First-principles data

At the r²SCAN level, an O atom (bonded to 2 Ga and 1 Zn; 4.00 Å from the defect) at an O vacancy (charge 0; the missing O was bonded to 2 Ga and 1 Zn; nearest metals Ga at 1.5 Å, Ga at 1.6 Å, Zn at 2.2 Å, Zn at 3.6 Å and Zn at 3.6 Å) in non-crystalline In–Ga–Zn oxide with [In]:[Ga]:[Zn] = 1:4:1 (remark: such values missed their lab check; a learned potential made the glass) shows an oxygen-17 quadrupolar coupling C_Q of 5.72 MHz and an EFG asymmetry parameter η of 0.39.